When thallium interstitial in amorphous Al2O3 (charge +2, mean over cells' lowest sites) is calculated with r2SCAN (remark: this method missed its lab check; a learned potential made the glass; charge or spin leaves the guest in some cells), the first-neighbour distance of the Tl atom is 2.42 Å.